Simulation summary

Q: What does GGA-PBEsol give for hexagonal HfB₂ (+1.5% uniaxial strain along [0001])?
A: The density of states within about 0.2 eV of the Fermi level is 0.092 states/eV per atom, the energy relative to the unstrained cell is 2.761 meV/atom and the uniaxial stress, positive in tension is 6.204 GPa.

Task: estimate the r²SCAN result for Mn₂CuAl (Pmmm).
Answer: density of states within about 0.2 eV of the Fermi level 0.609 states/eV per atom, mean Fermi velocity 3.736 10⁵ m/s, spin polarisation near the Fermi level -53.07 % and largest spin moment on one atom 3.259 μB

Task: estimate the GGA-PBE result for MnP-type NiSi (Pnma) (at 8 GPa).
Answer: density of states within about 0.2 eV of the Fermi level 0.226 states/eV per atom

Q: What does GGA-PBE give for VWO₅ (I4mm) (on the lattice of GeWO5)?
A: The density of states within about 0.2 eV of the Fermi level is 0.318 states/eV per atom.

Task: estimate the GGA-PBEsol result for RuRh (R-3m).
Answer: density of states within about 0.2 eV of the Fermi level 1.068 states/eV per atom, mean Fermi velocity 5.501 10⁵ m/s, Drude plasma energy (mean over directions) 8.759 eV, Drude plasma energy (in the basal plane) 9.473 eV, Drude plasma energy (along c) 7.118 eV and resistivity times mean free path, ρλ (mean over directions) 4.188 10⁻¹⁶ Ω m²

Q: What does GGA-PBE give for an ultrathin sheet of PdTa₂S₄Se₂?
A: The density of states within about 0.2 eV of the Fermi level is 0.134 states/eV per atom.

Task: estimate the WC result for γ-VH2 (Fm-3m).
Answer: density of states within about 0.2 eV of the Fermi level 0.463 states/eV per atom and mean Fermi velocity 3.531 10⁵ m/s

Q: What does DFT-LDA give for WTaC₂ (R3̄m)?
A: The density of states within about 0.2 eV of the Fermi level is 0.371 states/eV per atom and the mean Fermi velocity is 7.616 10⁵ m/s.